A gold atom occupying a zirconium lattice site (AuZr) in monoclinic zirconium oxide (charge -2, spin 1/2, about C1 symmetry, nucleus: Zr with 7 O at 2.00 to 2.28 Å, 3.67 Å from the atom with the most spin) was studied in DD-PBE0 on HSE06 geometries (remark: hardly checked against measurements for such a metal; the isotropic part lacks core polarization), where its ⁹¹Zr anisotropic hyperfine coupling constant b (A∥ = a + 2b) equals -0.91 MHz.

Within HSE, the nitrogen-titanium pair (NO–TiHf) in ordered Hf$_{0.5}$Zr$_{0.5}$O$_{2}$ (Pc) (polar orthorhombic phase, Hf and Zr in alternate (001) planes, charge 0, spin 1/2, on the O site with 2 Hf and 1 Zr at a mean 2.11 Å, about C1 symmetry, nucleus: Zr with 6 O at 2.02 to 2.27 Å and 1 N at 2.29 Å, 2.29 Å from the atom with the most spin) (remark: hardly checked against measurements for such a metal; this charge is never the stable one; the isotropic part lacks core polarization) is found to have a ⁹¹Zr anisotropic hyperfine coupling constant b (A∥ = a + 2b) of -0.57 MHz.